orthorhombic Sc$_{2}$C (#58) by MS-B86bl -> volume 17.4 Å3/atom
tetragonal AuCu$_{2}$Zn (#123) by PBEsol -> Debye temperature Θ$_{D}$ from the average sound velocity 272.6 K
orthorhombic La$_{2}$PtCu$_{3}$ (#25) by HSE06 -> computed bandgap 0.00 eV
orthorhombic Mg$_{2}$Pd$_{2}$Sn (#71) by HSE06 (remark: without LO-TO splitting) -> maximum zone-center phonon frequency (no LO-TO splitting) 290 cm^-1
Hf2SnSb3 (P-4m2), +0.75% biaxial strain in the (100) plane by PBEsol -> volume 23.3 Å3/atom
YCu2Al3 (P6/mmm), +4.5% shear strain between [0001] and [11-20] by LDA (remark: without LO-TO splitting) -> maximum zone-center phonon frequency (no LO-TO splitting) 499 cm^-1
rhombohedral Hg$_{2}$Zn$_{5}$S$_{5}$Te$_{2}$ (#160) by PBEsol (remark: without LO-TO splitting) -> maximum zone-center phonon frequency (no LO-TO splitting) 328 cm^-1
orthorhombic TiTa$_{3}$Si$_{2}$ (#42), +1.5% biaxial strain in the (001) plane by HSEsol -> computed bandgap 0.00 eV
GaAlB2N4 (Amm2), -2.25% biaxial strain in the (001) plane, other dimensions held by LDA -> computed smallest valence-to-conduction band gap at the same k-point 3.290 eV
cubic AgNi (#221) by PBEsol -> formation energy 0.31 eV per atom
beta-WB (#63), +2.4% uniaxial strain along [010], other dimensions held by HSE06 -> lowest optical phonon frequency at Γ (imaginary shown as negative) 139.1 cm^-1
trigonal Sn$_{4}$S$_{2}$Se$_{5}$Te (#156) by r2SCAN (remark: doubtful: it includes the strain energy of another functional's geometry) -> formation energy -0.38 eV per atom